| Formula | Case | Method | Remark | Reaction energy to the adsorbed products, relative to the separated reactants [eV] | Reaction energy from the separated reactants to the separated products [eV] |
|---|---|---|---|---|---|
| adsorbate-free amorphous HfO<sub>2</sub> | reaction Ru(tmm)(CO)3 → Ru(tmm)(CO)2* + CO (Ru(tmm)(CO)3 = tricarbonyl(trimethylenemethane)ruthenium) at a full inhibitor layer of butanethiol (bound by BuSH → C4H9S* + H*; 0.8 per nm²), 1.19 nm² supercell | r²SCAN+rVV10 | not checked against measurements; one patch of a glass that a learned potential made | 0.12 | 0.58 |